Simulation summary

1. gas-phase dissociative electron attachment e⁻ + GaMe2(CH2tBu) → GaMe2⁻ + CH2tBu: ωB97M-V//ωB97X-D3(BJ) (remark: not checked against measurements) E$_{th}$ (thermochemical, 0 K) 2.15 eV
2. electron-induced loss of a singly charged chlorine cation from gas-phase LaFCl$_{2}$ leaving neutral LaFCl and 2 free electrons: B2GP-PLYP-D3(BJ)//ωB97X-D3(BJ) (remark: not checked against measurements) E$_{th}$ (thermochemical, 0 K) 18.17 eV